DFT results

According to PBEsol, a (0001)-oriented surface of hcp Co (7.9 Å slab) (remark: doubtful) has an electronic density of states near the Fermi level (within about 0.2 eV) of 0.748 states/eV per atom.